Computed values

Ba2TlNbO6 (C2/m) by MACE-MPA-0 (machine-learned potential) -> G_VRH 34.51 GPa, Hill-averaged Young's modulus 94.11 GPa, relative energy E_rel (reference: I4/m structure) -0.29 meV/atom, Poisson's ratio (Voigt–Reuss–Hill average) 0.364, longitudinal wave velocity of the polycrystalline aggregate 4.770 km s⁻¹, polycrystalline transverse sound velocity 2.208 km s⁻¹
TiPd₂O₆ (#162), keeping the ZrPd₂O₆ lattice by r²SCAN -> G_VRH 94.20 GPa, Hill-averaged Young's modulus 234.4 GPa, elastic modulus C11 304.2 GPa, elastic modulus C12 97.77 GPa, elastic modulus C13 101.1 GPa
MgAl₂P₂ (#194) by PBEsol+D3 -> G_VRH 46.67 GPa, Hill-averaged Young's modulus 116.7 GPa, elastic modulus C11 151.9 GPa, elastic modulus C12 42.66 GPa, elastic modulus C13 39.39 GPa, elastic modulus C33 152.8 GPa
Cu₂MgI₄ (#65) by PET-OMAD-S+D3(BJ) (machine-learned potential) -> G_VRH 21.43 GPa, Hill-averaged Young's modulus 55.75 GPa, Poisson's ratio (Voigt–Reuss–Hill average) 0.301, longitudinal wave velocity of the polycrystalline aggregate 3.447 km s⁻¹, polycrystalline transverse sound velocity 1.840 km s⁻¹, Θ_D (elastic) 210.1 K
MnSiAl₂ (#139) by MACE-MPA-0 (machine-learned potential) -> G_VRH 71.46 GPa, Hill-averaged Young's modulus 176.1 GPa, elastic modulus C11 193.9 GPa, elastic modulus C12 101.8 GPa, elastic modulus C13 37.60 GPa, elastic modulus C33 244.3 GPa
La₂Co₂PbGe₃Si₂ (#8) by MACE-MPA-0 (machine-learned potential) -> G_VRH 41.80 GPa, Hill-averaged Young's modulus 108.5 GPa, highest Γ-point phonon frequency of the simulation cell 322.9 cm-1, total energy with respect to the C2-ordered phase -5.221 meV/atom, Poisson's ratio (Voigt–Reuss–Hill average) 0.298, longitudinal wave velocity of the polycrystalline aggregate 4.411 km s⁻¹
Co6PtPd (Fm-3m) by PET-OMat-S (machine-learned potential) -> G_VRH 93.12 GPa, Hill-averaged Young's modulus 232.9 GPa, elastic modulus C11 229.8 GPa, elastic modulus C12 118.4 GPa, elastic modulus C44 131.4 GPa, Poisson's ratio (Voigt–Reuss–Hill average) 0.250
CoRu₂Ni (#123) by PET-OMat-S (machine-learned potential) -> G_VRH 120.0 GPa, Hill-averaged Young's modulus 308.2 GPa, elastic modulus C11 388.7 GPa, elastic modulus C12 138.6 GPa, elastic modulus C13 188.0 GPa, elastic modulus C33 331.7 GPa
Ba₆NiAu (#163) by PET-OMat-S (machine-learned potential) -> G_VRH 6.82 GPa, Hill-averaged Young's modulus 17.01 GPa, elastic modulus C11 20.31 GPa, elastic modulus C12 7.56 GPa, elastic modulus C13 5.73 GPa, elastic modulus C33 22.41 GPa
MgCd₄Te₅ (#160) by SevenNet-l3i5+D3(BJ) (machine-learned potential) -> G_VRH 10.84 GPa, Hill-averaged Young's modulus 29.75 GPa, elastic modulus C11 57.08 GPa, elastic modulus C12 31.60 GPa, elastic modulus C13 27.89 GPa, elastic modulus C33 60.90 GPa
SrPbZnSb₂ (#36) by PET-MAD-S 1.6 (machine-learned potential) -> G_VRH 18.44 GPa, Hill-averaged Young's modulus 47.15 GPa, Poisson's ratio (Voigt–Reuss–Hill average) 0.279, longitudinal wave velocity of the polycrystalline aggregate 3.026 km s⁻¹, polycrystalline transverse sound velocity 1.677 km s⁻¹, Θ_D (elastic) 177.8 K
MgIr₂Al₂ (#59) by PET-MAD-S 1.6 (machine-learned potential) -> G_VRH 53.56 GPa, Hill-averaged Young's modulus 141.9 GPa, Poisson's ratio (Voigt–Reuss–Hill average) 0.324, longitudinal wave velocity of the polycrystalline aggregate 4.667 km s⁻¹, polycrystalline transverse sound velocity 2.379 km s⁻¹, Θ_D (elastic) 313.4 K